Rb$_3$Mo$_2$Cl$_9$ [P6$_3$/mmc]; hybrid DFT (HSE06); optical dielectric constant 3.03; refractive index n 1.74; birefringence 0.092; below-gap reflectance 0.073; electronic polarizability 36.8 Å³ per formula unit
Ga$_2$Te$_3$ [I4$_1$md]; hybrid DFT (HSE06); optical dielectric constant 6.93; refractive index n 2.63; birefringence 0.101; below-gap reflectance 0.202; electronic polarizability 27.4 Å³ per formula unit
ZnP4 [P41212]; DFT (r2SCAN) (remark: has imaginary modes); optical dielectric constant 13.1; refractive index n 3.61; birefringence 0.054; below-gap reflectance 0.321; electronic polarizability 17.5 Å³ per formula unit; highest LO frequency of the IR-active modes 478 cm⁻¹
Na$_3$B$_3$O$_4$(OH)$_4$ [Cc]; DFT (r2SCAN); optical dielectric constant 2.30; ionic dielectric constant 4.35; refractive index n 1.52; birefringence 0.037; below-gap reflectance 0.042; electronic polarizability 12.2 Å³ per formula unit
InGeWO$_6$ [P4$_2$nm]; hybrid DFT (HSE06); optical dielectric constant 4.81; refractive index n 2.19; birefringence 0.152; below-gap reflectance 0.140; electronic polarizability 13.3 Å³ per formula unit
NaBaP [P$\bar{6}$2m]; r²SCAN and r²SCAN+rVV10; optical dielectric constant 7.31; ionic dielectric constant 10.2; refractive index n 2.70; birefringence 0.023; below-gap reflectance 0.212; electronic polarizability 13.6 Å³ per formula unit
InOBr [Pmmn]; r²SCAN and r²SCAN+rVV10; optical dielectric constant 3.85; ionic dielectric constant 3.86; refractive index n 1.96; birefringence 0.206; below-gap reflectance 0.106; electronic polarizability 7.41 Å³ per formula unit
LuCuO$_3$ [Pnma]; DFT (r2SCAN); optical dielectric constant 9.95; ionic dielectric constant 7.75; refractive index n 3.15; birefringence 0.309; below-gap reflectance 0.269; electronic polarizability 9.66 Å³ per formula unit